Calculations on the reaction Ru(dmbd)(CO)3 → Ru(dmbd)(CO)2* + CO* (Ru(dmbd)(CO)3 = tricarbonyl(2,3-dimethylbutadiene)ruthenium) at a full inhibitor layer of acetylacetone (enol) (bound by Hacac → C5H7O2* + ½ H2; 2.5 per nm²) on bare Ru(0001) (1.57 nm² cell) with rev-vdW-DF2//r²SCAN+rVV10 (remark: not checked against measurements; the inhibitors move aside, over an unknown barrier) yield a ΔE, separated reactants → adsorbed products of -0.95 eV.
With r²SCAN+rVV10, we obtain for the etch step (*N)2(*NH)SiBr + HF(g) + H2O(g) → (*N)2SiBrF···*NH2 + H2O(g) (HF adding across the Si-N back bond (to *NH), with H2O as the proton's relay) on β-Si3N4(0001) with 6.0 NH2 and 6.0 NH per nm² (1.50 nm² cell) (remark: not checked against measurements; other bonds change too; the product isn't quite the equation's) an E(separated products) − E(separated reactants) of -1.31 eV, a reaction energy from separated reactants to adsorbed products of -1.91 eV and an energy required to desorb the volatile reaction product of 0.60 eV.
Calculations on the elementary step cyclo[CH(O)CH₂CH₂CHCHCH]* → cyclo[CH(O)CH₂CHCHCHCH]* + H* on the Rh(111) surface with optB88-vdW//rev-vdW-DF2 (remark: not checked against measurements) yield a ΔE_rxn (species adsorbed separately) of -0.09 eV.
With rev-vdW-DF2, we obtain for *MoOCl₄ + *H → *MoOCl₃ + *HCl on Mo(321) (remark: this method puts whole depositions too far uphill) a ΔE_rxn (species adsorbed separately) of 1.14 eV.
With r²SCAN+rVV10//rev-vdW-DF2, we obtain for the reaction Co(tmeda)Cl2* → CoCl2* + tmeda* on Al/Co-terminated CoAl(110) (tmeda: tetramethylethylenediamine) (remark: this method puts whole depositions too far uphill; the energy of spin polarization is rev-vdW-DF2's; may be off by tenths of an eV, from the treatment of spin; the slab's lower magnetic state isn't used) a ΔE_rxn (species adsorbed separately) of -0.12 eV.
Calculations on dissociation of adsorbed CH₃CH₂CH₂C into CH₃CH₂CHC* and H* on Si-terminated C54 TiSi₂(111) with RPBE//rev-vdW-DF2 (remark: not checked against measurements) yield a ΔE_rxn (species adsorbed separately) of 0.25 eV.
Calculations on the reaction TiF4* + AlCl2* → AlCl2F* + TiF3* on Al-terminated Al3Ti(110) with rev-vdW-DF2 (remark: this method puts whole depositions too far uphill) yield a ΔE_rxn (species adsorbed separately) of 0.41 eV.
Calculations on the reaction OH* + toluidine → C7H8N* + H2O (toluidine = p-toluidine) on amorphous SiO2 with 4.1 OH per nm² (1.45 nm² cell) with r²SCAN+rVV10 (remark: not checked against measurements; one patch of a glass that a learned potential made; the slab has a lower form) yield a ΔE, separated reactants → adsorbed products of -0.48 eV, a ΔE, separated reactants → separated products of 0.06 eV and a reaction energy for desorption of the gaseous product of 0.53 eV.
Calculations on the dissociation of SiH₃OCH(CH₂N(CH₃)₂)(CH₃)* into SiH₂OCH(CH₂N(CH₃)₂)(CH₃)* and H* on Cu(111) with r²SCAN+rVV10//rev-vdW-DF2 (remark: not checked against measurements) yield a ΔE_rxn (species adsorbed separately) of -1.14 eV.
With r²SCAN+rVV10, we obtain for the reaction HfCp2Me2 → Hf(C5H5)2Me* + Me* (HfCp2Me2 = bis(cyclopentadienyl)dimethylhafnium) at a full inhibitor layer of (dimethylamino)trimethylsilane (bound by SiMe3(NMe2) → SiC5H14N* + ½ H2; 2.0 per nm²) on bare W(110) (1.48 nm² cell) (remark: not checked against measurements; a product has no bond to the surface, and might desorb; the inhibitors move aside, over an unknown barrier) a ΔE, separated reactants → adsorbed products of -0.04 eV.
With r²SCAN+rVV10//rev-vdW-DF2, we obtain for the reaction CH3C(CH2)OH* → CH3C(CH)OH* + H* on Si-terminated CoSi2(111) (remark: not checked against measurements) a ΔE_rxn (species adsorbed separately) of -0.42 eV.
Calculations on the reaction AlCpCl* → Al(Cp)* + Cl* on Al-terminated Al3Ta(110) with optB88-vdW//rev-vdW-DF2 (remark: this method puts whole depositions too far uphill) yield a ΔE_rxn (species adsorbed separately) of 0.36 eV.